Simulation summary

According to r2SCAN+rVV10, an O interstitial defect in tetragonal ordered Ga$_{0.5}$Al$_{0.5}$Sb (P$\bar{4}$m2) (an ordered alloy) has a distance between O and its nearest neighbor Al in the 0 charge state of 1.69 Å and a distance between O and its nearest neighbor Al in the -2 charge state of 1.82 Å.